Calculated properties

We ran DFT (LDA) on neutral v<sub>Ge</sub> (site 1 of 2) in HfGe<sub>2</sub>SiO<sub>8</sub> [P2] (relative to the pure elements, supercell of 24 atoms) (remark: doubtful: it includes the strain energy of another functional's geometry) and found that its formation energy is 11.22 eV.
When neutral v<sub>Ge</sub> in germanium(II) selenide [Pnma] (biaxially strained by +2% in the (100) plane, supercell of 32 atoms, selenium-rich) is calculated with rVV10, the formation energy is 1.24 eV.
We ran DFT-PBE on a neutral N vacancy (site 3 of 4) in GeSi2N4 [Cc] (28-atom cell, from the pure elements) and found that its formation energy is 3.93 eV.
When neutral v<sub>Ga</sub> (8-fold site) in Li<sub>4</sub>PtPdGa<sub>2</sub> [R3m] (relative to the pure elements, supercell of 32 atoms) is calculated with DFT (LDA) (remark: doubtful: it includes the strain energy of another functional's geometry), the formation energy is 2.21 eV.
When neutral Si<sub>C</sub> in ordered Sn<sub>0.25</sub>Si<sub>0.75</sub>C [P-43m] (relative to the pure elements, supercell of 64 atoms) is calculated with SevenNet-l3i5 (machine-learned potential), the formation energy is 1.88 eV.
When neutral v<sub>Bi</sub> in half-Heusler LiMgBi (relative to the pure elements, supercell of 24 atoms) is calculated with MACE-MPA-0 (machine-learned potential), the formation energy is 2.48 eV.
When neutral v<sub>La</sub> (site 2 of 2) in SrLa<sub>2</sub>P<sub>2</sub>Cl<sub>2</sub> [Cc] (relative to the pure elements, supercell of 28 atoms) is calculated with DFT-PBEsol, the formation energy is 4.01 eV.
We ran AM05 on neutral v<sub>Be</sub> in LiBeAs [P4/nmm] (relative to the pure elements, supercell of 48 atoms) (remark: doubtful: it includes the strain energy of another functional's geometry) and found that its formation energy is 1.40 eV.
When neutral v<sub>Te</sub> in rock salt stannous telluride (32-site supercell, μ_Sn at the Sn-rich limit) is calculated with DFT (LDA) (remark: doubtful: it includes the strain energy of another functional's geometry), the formation energy is 1.73 eV.
When neutral v<sub>Na</sub> in disodium selenate [Fddd] (relative to the pure elements, supercell of 28 atoms) is calculated with PET-OMat-S+D3(BJ) (machine-learned potential), the formation energy is 5.22 eV.
We ran DFT-PBEsol on a neutral In vacancy in a sheet of GeIn2Te4 (28-atom cell, from the pure elements) and found that its formation energy is 2.03 eV.
We ran DFT-PBEsol on neutral v<sub>Ga</sub> in a sheet of gallium monoselenide (biaxial ε<sub>∥</sub> = -0.8%, cell size 36 atoms, Ga-rich chemical potentials) and found that its formation energy is 2.74 eV.